Calculated properties

3C-SiC [#216], point defect Te_C, charge state +1, 1 unpaired electron
functional: r2SCAN + T-matrix
remark: not checked against measurements; the defect's scattering is probably a little low; a charged defect's resonance can depend on the cell's size; leaves out scattering by the defect's spin or reorientation
first (lowest) phonon-scattering resonance frequency, from phase shifts, whether sharp or broad: 3.9 THz

wurtzite AlN, point defect H_i, in the q = +1 charge state
functional: r2SCAN + T-matrix
remark: not checked against measurements; the defect's scattering is probably a little low; a charged defect's resonance can depend on the cell's size; rough, as an atom is too loosely held to be harmonic
first (lowest) phonon-scattering resonance frequency, from phase shifts, whether sharp or broad: 3.6 THz

zinc-blende InP, point defect Fe_In, q = -1, 4 unpaired spins
functional: r2SCAN + T-matrix
remark: not checked against measurements; the defect's scattering is probably a little low; a charged defect's resonance can depend on the cell's size; leaves out scattering by the defect's spin or reorientation
first (lowest) phonon-scattering resonance frequency, from phase shifts, whether sharp or broad: 2.4 THz

B1 MgO, point defect Ce_Mg, in the q = +2 charge state
functional: PBEsol (partly with r2SCAN force constants) + T-matrix
remark: not checked against measurements; the defect's scattering is probably a little low; a charged defect's resonance can depend on the cell's size
first (lowest) phonon-scattering resonance frequency, from phase shifts, whether sharp or broad: 4.1 THz